Simulation summary

MnFe₂PdCo₂ (P4mm) | MACE-MPA-0 (machine-learned potential) | volume 12.7 Å³ per atom